Computed values

Within hybrid DFT (HSE06), neutral Si_i in Pd3 Si1 Sr3 (P-1) (28-atom supercell, referenced to the pure elements) (remark: doubtful: it includes the strain energy of another functional's geometry) is found to have a defect formation energy of 0.61 eV.

Neutral Bi_Ag (site 2 of 2) in Ag2 Bi1 Cl6 Li1 (R3) (30-atom supercell, referenced to the pure elements) was studied in DFT (PBEsol), where its defect formation energy equals 0.64 eV.

A neutral W vacancy (site 5 of 6) in TiTaW14 (Cmmm) (32-atom cell, from the pure elements) was studied in DFT (r2SCAN), where its defect formation energy equals 4.71 eV.

A neutral I-on-Mn antisite in Rb2MnI6 (Fm-3m) (36-atom cell, from the pure elements) was studied in DFT-LDA (remark: doubtful: it includes the strain energy of another functional's geometry), where its defect formation energy equals 0.70 eV.

Within vdW-DF-cx, neutral V_Nb in Nb2 O6 Sr1 Ti2 (P4/mmm) (33-atom supercell, referenced to the pure elements) (remark: doubtful: it includes the strain energy of another functional's geometry) is found to have a defect formation energy of 2.33 eV.

Within DFT (PBEsol), neutral V_Se (site 5 of 6) in Cd5 Se6 Zn1 (P3m1) (36-atom supercell, referenced to the pure elements) is found to have a defect formation energy of 2.75 eV.

Neutral Zn_Ir in Ag2 Ir1 Zn5 (C2/m) (32-atom supercell, referenced to the pure elements) was studied in DFT (PBEsol) (remark: doubtful), where its defect formation energy equals 0.94 eV.

Within DFT (PBEsol), neutral Al_Hf in Al3 Co1 Hf2 (P63/mmc) (36-atom supercell, referenced to the pure elements) is found to have a defect formation energy of 0.52 eV.

Within r2SCAN+rVV10, a neutral Se vacancy (site 1 of 5) in Ta2W2S3Se5 (P3m1) (48-atom cell, from the pure elements) is found to have a defect formation energy of 3.59 eV.

Neutral V_Sn in K2 Nb1 O6 Sn1 (Fm-3m) (40-atom supercell, referenced to the pure elements) was studied in PET-MAD-S 1.6 (machine-learned potential), where its defect formation energy equals 9.01 eV.

Within r2SCAN+SOC, neutral V_Ir (site 1 of 2) in Ir6 Ta1 W1 (P-6m2) (24-atom supercell, referenced to the pure elements) (remark: doubtful: it includes the strain energy of another functional's geometry) is found to have a defect formation energy of 2.79 eV.

Within PBEsol+D3, neutral V_Br in Al2 Br1 Cl1 S2 (Cm) (36-atom supercell, referenced to the pure elements) (remark: doubtful: it includes the strain energy of another functional's geometry) is found to have a defect formation energy of 3.33 eV.

Within DFT (PBEsol), neutral Zn_S (site 4 of 4) in Mg2 S4 Se1 Zn3 (Imm2) (30-atom supercell, referenced to the pure elements) is found to have a defect formation energy of 4.96 eV.

Within DFT-LDA, neutral Ca_In in Ca4 In1 Zn3 (I4/mmm) (32-atom supercell, referenced to the pure elements) (remark: doubtful: it includes the strain energy of another functional's geometry) is found to have a defect formation energy of 1.46 eV.

Within r2SCAN+D3(BJ), a neutral Si-on-Mo antisite in Ti4MoSi3 (Cmmm) (32-atom cell, from the pure elements) is found to have a defect formation energy of 0.61 eV.

Within DFT (PBEsol), neutral V_Al (site 1 of 8) in Al12 Mo1 Ti1 W2 (Pmm2) (32-atom supercell, referenced to the pure elements) is found to have a defect formation energy of 0.58 eV.